Simulation summary

## Al(CH3)3 on Cl/Mo(110) at an Cl precoverage of 8.0 atoms/nm², A = 1.12 nm²
rev-vdW-DF2 results
d(Al–C) in the adsorbate: 1.97 Å

## Al(CH3)3 adsorbed on Al-terminated Al3Ta(110) precovered with 8.6 Cl per nm², A = 1.4 nm²
rev-vdW-DF2 results
remark: the surface itself rearranges; the layer rearranges into a lower form than its reference; the layer has a lower arrangement that the search missed; may include a further rebuilding of the surface
d(Al–C) in the adsorbate: 1.98 Å